DFT results

AlIn$_5$As$_2$P$_2$Sb$_2$ (space group Pm)
functional: MN15
remark: doubtful: it includes the strain energy of another functional's geometry
energy of mixing from In5AlP4Sb2 and In5AlAs4Sb2 in the Pm structure: 2.911 meV/atom